Simulation summary

H-covered GaN(0001), reaction NH3(g) + H* → NH2* + H2(g) (exchange with a surface group; the molecule's H atom bonds to the surface group's H atom, and the rest of the molecule stays on the surface) at a surface Ga atom, H on three top atoms in four, 1.05 nm² cell
functional: HSE06-D3(BJ)//r2SCAN+rVV10
remark: not checked against measurements
adsorption energy before reaction (negative if bound): -2.00 eV
reaction energy ΔE, separated reactants → separated products: -0.39 eV
energy change from separated reactants to products still adsorbed on the surface: -0.62 eV
energy needed to release the adsorbed product into the gas phase: 0.24 eV

the reactant complex of the gas-phase ligand exchange Ti(N(CH3)2)4 + AlCl3 → Ti(N(CH3)2)3Cl + Al(N(CH3)2)Cl2, singlet
functional: ωB97X-D3(BJ)
molar entropy at 298 K and 1 bar referenced to the isolated reactants: -210.6 J/(mol K)
sum of Hirshfeld atomic charges Σq over the fragment from reactant 1: 0.34 e

gaseous Pt(acac)⁺, singlet, cation of: (acetylacetonato)platinum
functional: ωB97X-D3(BJ)
distance from central Pt to ligand O: 1.900 Å
θ(O–Pt–O): 100 degrees

monoclinic ZrO2 (space group P21/c), point defect Cl_O, charge +2, spin 1/2, on the O site with 3 Zr at a mean 2.09 Å, about C1 symmetry, nucleus: Zr with 6 O at 2.03 to 2.20 Å and 1 Cl at 2.48 Å, 4.2 Å from the atom with the most spin
functional: DD-PBE0 on HSE06 geometries
remark: this charge is never the stable one; the isotropic part is numerically unsure by about 3 MHz; the isotropic part lacks core polarization
isotropic hyperfine parameter a for zirconium-91: 2.19 MHz

a-ZrF4, reaction Zr(hfac)2* + 2 F* → Zr vacancy + ZrF2(hfac)2(g) at a top Zr atom (originally bonded to 6 F), cell area 1.39 nm²
functional: r2SCAN+rVV10
remark: not checked against measurements; crowded by its periodic images; one site of one small amorphous model
energy change on desorption of the etch product: 3.44 eV

splitting of chemisorbed HCl into chlorine and hydrogen adatoms on Rh(111) pre-covered by chlorine at 4.0 atoms/nm², A = 1.01 nm²
functional: harmonic transition-state theory on r2SCAN+rVV10//rev-vdW-DF2
remark: the same calculation in rev-vdW-DF2 missed its lab check on clean surfaces' barriers; any barrier to entering the layer is left out; the saddle is mainly another motion than the bond's breaking; the slab's lower magnetic state isn't used
log10 of the probability of reaction per impinging gas molecule at 300 °C, provided the layer does not block it: 0.0

interstitial N at the (011) twin boundary in C54 TiSi2, 3.53 solute atoms per nm², with a the shortest axis and c the longest
functional: PBEsol + Landauer transport
remark: the same calculation in r2SCAN missed its lab check on pure metals' clean boundaries
RA_doped − RA_clean: 0.78 fΩ m²
specific resistance (resistance × area): 1.56 fΩ m²
mean electron reflection probability: 48.8 %
Landauer conductance per unit area: 0.3132 ×10¹⁵ S/m²

HfO2/SiO2 dielectric stack on the (001) surface of Si0.5Ge0.5 constrained in plane to the Si lattice constant, Si atom (bonded to 4 O at 1.61 to 1.63 Å; 1.9 Å into the amorphous SiO2 from the Si0.5Ge0.5/SiO2 interface at the channel's upper face) in a stack
functional: HSE06
remark: one small model of the interface; the alloy is an ordered stand-in
ground-state IAO charge of Si: 1.83 e